Simulation summary

According to r2SCAN+rVV10, UZr2S6 (P-31m, trigonal) has an E_vac − E_CBM (monolayer) of 5.14 eV, an overall nucleus-to-nucleus thickness of the 2D sheet of 2.84 Å, a strain ε of the layer when freed from the bulk of 0.0 %, a bulk interlayer spacing of 5.83 Å and a nearest atom-pair distance across the interlayer gap of 3.61 Å.